Simulation summary

PBEsol gives orthorhombic Hf3MnN [Cmcm, #63] a Debye temperature Θ_D from the average sound velocity of 326.1 K.